DFT results

Formula & Space group & Theory & Mixing energy relative to Rb$_4$OBr$_2$ and Cs$_4$OBr$_2$ in the I4/mmm structure [meV/atom] \\
\hline
Cs$_2$Rb$_2$OBr$_2$ & I4/mmm & PBEsol & -28.45 \\